r2SCAN predicts that Na4OBr2 [I4/mmm] has an O 2p PDOS per atom integrated over occupied states of 5.5, a VBM-referenced center of mass of the occupied O 2p partial DOS of -0.25 eV, a Br 4p PDOS per atom integrated over occupied states of 5.7 and a VBM-referenced center of mass of the occupied Br 4p partial DOS of -3.04 eV.
r2SCAN predicts that Pd6PtAg5 [Immm] has a Pd 4d PDOS per atom integrated over occupied states of 9.4, a centroid of the occupied Pd 4d PDOS (E<sub>F</sub> = 0) of -2.10 eV, a Pt 5d PDOS per atom integrated over occupied states of 9.1, a centroid of the occupied Pt 5d PDOS (E<sub>F</sub> = 0) of -2.52 eV, an Ag 4d PDOS per atom integrated over occupied states of 9.8 and a centroid of the occupied Ag 4d PDOS (E<sub>F</sub> = 0) of -4.26 eV.